Calculated properties

TaNb2N3 (P-3m1), at 10 GPa by LDA => calculated band gap 0.00 eV
orthorhombic LaNi7In6 (No. 72) by PBE => energy of formation -0.23 eV per atom
InGaAlAs3 (P3m1) by GFN1-xTB (tight binding) => elastic constant C44 12.69 GPa, Poisson's ratio (Hill average) 0.367, Vickers hardness (empirical estimate) 2.664 GPa, longitudinal speed of sound in a polycrystal 4.071 km/s, transverse speed of sound in a polycrystal 1.867 km/s, elastic Debye temperature 217.6 K
HfZrS2Se2, sheet, +1.5% biaxial strain in its plane by PBE => electron affinity 5.12 eV
orthorhombic Rb2TiCl4Br2 (No. 44) by PBEsol (remark: doubtful) => mean electron mass 1.96 electron masses
tetragonal ordered Ga0.5Al0.5P (No. 115), biaxially strained by +2% in the (001) plane by PBE => energy relative to the unstrained cell 6.456 meV/atom, mean in-plane stress, positive in tension 2.464 GPa
tetragonal Pb2TiSnO6 (No. 123) by r2SCAN => volume 12.9 Å³ per atom
tetragonal RhNiCu (No. 107) by PBE => volume 12.6 Å³ per atom
orthorhombic ordered Ge0.625Si0.375 (No. 25), uniaxially strained by -0.75% along [100] by r2SCAN => lattice constant a 3.915 Å, lattice constant b 7.894 Å, lattice constant c 5.580 Å, density 4.308 g/cm³, mean distance to the nearest neighbour 2.402 Å, shortest distance from Ge to its first shell of neighbours 2.396 Å
hexagonal InGaGe (No. 194) by PBEsol => energy of formation 0.13 eV per atom
WSnMo2Te8 (P3m1) by rev-vdW-DF2 (remark: doubtful) => mean distance from the Sn site to its 6 nearest neighbours 3.139 Å
orthorhombic Sn2GePb2 (No. 44) by PBEsol => energy of formation 0.19 eV per atom
monoclinic IrCoNi2Si4 (No. 6) by PBEsol => volume 12.4 Å³ per atom
monoclinic Pd2HgCoO4 (No. 12) by WC => density of states within about 0.2 eV of the Fermi level 0.456 states/eV per atom
trigonal ordered In0.75Ga0.25Se0.75S0.25 (No. 156) by GW (G0W0@PBE) => calculated smallest direct gap 1.117 eV
Cu3Se2 (Cmm2) by PBE (remark: doubtful: it relaxed to a cell whose proportions differ from the given one's by over 8%) => density of states within about 0.2 eV of the Fermi level 0.856 states/eV per atom